* Cd1 Pb2 Se1 Te2 (C2/m), (1 0 0) slab, 13.0-Å-thick slab: TM ionization potential (IP) 4.69 eV